Calculated properties

Formula; Case; Theory; Remark; Bond length Cl-Mo [Å]; Bond length Cl-Cu (to the surface) [Å]; Height above the adsorbate-free surface's top heavy atom [Å]
adsorbate-free Cu (110) facet; "Cl atom (in Cl4Mo; bonded to Mo, and to Cu of the surface; one of 2 alike) of the adsorbed product of the step MoCl5 → MoCl4* + Cl*, surface coverage 0.93 nm⁻²"; r²SCAN+rVV10; the product may have lower forms; 2.43; 2.24; 2.3